Computed values

1. O vacancy decorated with 2 H atoms near the amorphous SiO2/amorphous InGaZnO4 interface, at a depth of 0.7 Å in amorphous InGaZnO4 from interface 2: DFT-HSE06 (remark: one site in one model) net spin moment (charge state +2) 0.00 μB
2. oxygen vacancy near the interface between nitrided SiO2 and the polar faces of 4H-SiC, SiO2/C-face 4H-SiC(000-1) after nitridation, within the amorphous SiO2 layer 2.3 Å from interface 2, bonded neighbors of the site: 2 Si: DFT-HSE06 (remark: one site in one model) net spin moment (charge state 0) 0.00 μB, shortest distance across the vacancy, Si-Si (charge state 0) 2.47 Å
3. interstitial O near the interface of SiO2 on Si3N4, 5.5 Å into the amorphous SiO2 from interface 1, bonded to 2 Si at charge 0, bonded to 2 Si at charge -2: DFT-HSE06 (remark: one site in one model) net spin moment (charge state -1) 1 μB, length of the O atom's shortest bond, to Si (charge state -1) 1.661 Å, intrinsic atomic orbital (IAO) charge of the O atom (charge state -1) -0.55 e, largest Hirshfeld spin of one atom, on O (charge state -1) 0.82 μB
4. interstitial H near the interface of pseudomorphic Si on Si0.75Ge0.25(001), 8.2 Å into the Si0.75Ge0.25 from interface 1, bonded to 2 Si at charge +1, bonded to 1 Si at charge -1: DFT-HSE06 (remark: one site in one model) net spin moment (charge state 0) 1 μB, length of the H atom's shortest bond, to Si (charge state 0) 1.634 Å, intrinsic atomic orbital (IAO) charge of the H atom (charge state 0) -0.11 e, largest Hirshfeld spin of one atom, on Si (charge state 0) 0.19 μB
5. O vacancy near the interface of HfO2/SiO2 on Si(001), in the a-HfO2 film, 2.7 Å past its first interface with SiO2 (interface 2 of the stack), site's bonded neighbours: 3 Hf: DFT-HSE06 (remark: one site in one model) net spin moment (charge state +2) 0.00 μB, shortest distance across the vacancy, Hf-Hf (charge state +2) 3.68 Å
6. substrate-free 1L 2H-MoTe2 with one Os adatom: DFT-HSE06 (remark: the same atoms are lower as another defect; such sites, shapes and spins missed their lab check) net spin moment (charge +1) 3 μB, distance from the Os atom to its nearest neighbour, Te (charge +1) 2.53 Å, height of the Os atom above the sheet's outer atomic plane (charge +1) 1.36 Å, Bader charge of the Os atom (charge +1) -0.06 e, net spin moment (charge 0) 2 μB, distance from the Os atom to its nearest neighbour, Te (charge 0) 2.49 Å
7. Hf2=O• dangling bond near the a-HfO2/1L WSe2 interface, at a depth of 1.6 Å in amorphous HfO2 from interface 1: HSE06+D3(BJ) (remark: one site in one model) net spin moment (charge state 0) 1 μB, length of the O atom's shortest bond, to Hf (charge state 0) 2.127 Å, intrinsic atomic orbital (IAO) charge of the O atom (charge state 0) -0.51 e, largest Hirshfeld spin of one atom, on O (charge state 0) 0.75 μB
8. V_N near the interfaces of Si3N4 on polar-terminated GaN, depth 5.1 Å in a-Si3N4 from interface 1 with the Ga face (0001) of GaN, site with 3 Si neighbours: DFT-HSE06 (remark: one site in one model) net spin moment (charge state -1) 0.00 μB, shortest distance across the vacancy, Si-Si (charge state -1) 2.34 Å